DFT results

## In7AlN8 (space group Pm)
PBE results
cell volume per atom: 15.3 A^3/atom

## cubic Cu2AuSn (space group F-43m)
PBEsol results
remark: without LO-TO splitting
top zone-centre optical mode: 152 cm^-1